hydrogen-covered silicon (001) 2×1 surface, reaction Si2H6(g) + H* → SiH3* + SiH4(g) (exchange with a surface group; the molecule's Si atom gives one of its own H atoms to the leaving group, and takes the surface's) at a surface Ge atom next to Si, slab model with a 2.36 nm² lateral cell; ωB97M-V//r2SCAN+rVV10 (remark: not checked against measurements); E_ads before reaction (negative = bound): -0.49 eV; ΔE_rxn from the separated reactants to the separated products: -0.48 eV; reaction energy to the adsorbed product state, referenced to the separated reactants, before desorption: -0.70 eV; desorption energy of the volatile product: 0.23 eV
Si(111):H with one H per top Si, etch step H2O2(g) → OH (on its neighbour Si) + OH (on the site's own Si), with the surface's Si-Si (the named bond) parted, which frees SiF3(OH) (the first reaction of H2O2 near the Si-Si back bond of (*Si)SiF3; once the site has reacted with 2 HF), periodic surface cell, 1.15 nm² in area; rev-vdW-DF2//r2SCAN+rVV10 (remark: not checked against measurements); E_ads before reaction (negative = bound): -0.25 eV; ΔE_rxn (separated reactants → product): -5.32 eV
4H-SiC(0001), with one H on each top Si atom, reaction Si-H* + Si2Cl6 → Si-Si(SiCl3)Cl2* + HCl (ligand exchange on a hydrogen-ended surface; SiCl3 = trichlorosilyl), simulation box cross-sectional area: 0.98 nm2; r2SCAN+rVV10 (remark: not checked against measurements; on the hexagonally stacked one of this polytype's two terraces); adsorption energy E_ads of the reactant (negative = exothermic): -0.38 eV; ΔE_rxn (separated reactants → separated products): 1.20 eV; ΔE_rxn from separated reactants to products still adsorbed on the surface: 0.99 eV; energy of desorption of the volatile reaction product: 0.20 eV
a-SiO2 (4.1 OH/nm²), etch step (*O)3SiF + NH3(g) → (*O)2SiF(NH2) + *OH (NH3 breaking the Si-O back bond), attack on the 1.61 Å bond of the Si with pre-reaction bonds to F (1.58 Å) and O (1.60, 1.61, 1.63 Å), in a cell of 1.45 nm²; rev-vdW-DF2//r2SCAN+rVV10 (remark: not checked against measurements; one patch of a glass that a learned potential made; one site of one small amorphous model; the reference surface relaxed to a lower form; the surface is metastable, as it has a lower form); adsorption energy E_ads before reaction (negative = exothermic): -0.70 eV; ΔE (separated reactants → product): -0.70 eV; reaction energy from separated reactants to product at the most favorable site found: -0.76 eV
hydroxylated monoclinic HfO2(-111), with 2.3 terminal OH and 2.3 bridging OH per nm², reaction O-H* + Si2Cl6 → O-Si(SiCl3)Cl2* + HCl (first ligand exchange; SiCl3 = trichlorosilyl), 1.31 nm² cell; rev-vdW-DF2//r2SCAN+rVV10 (remark: not checked against measurements); E_ads before reaction (negative = bound): -1.25 eV; ΔE_rxn from the separated reactants to the separated products: -1.24 eV; reaction energy to the adsorbed product state, referenced to the separated reactants, before desorption: -1.80 eV; desorption energy of the volatile product: 0.56 eV
hydrogen-passivated germanium (111) surface, reaction SiH2Cl2(g) + H* → SiH2Cl* + HCl(g) (exchange with a surface group; the two bonds swap partners) at a surface Ge atom, slab model with a 1.25 nm² lateral cell; r2SCAN+rVV10 (remark: not checked against measurements); E_ads before reaction (negative = bound): -0.21 eV; ΔE_rxn from the separated reactants to the separated products: 0.53 eV; reaction energy to the adsorbed product state, referenced to the separated reactants, before desorption: 0.32 eV; desorption energy of the volatile product: 0.21 eV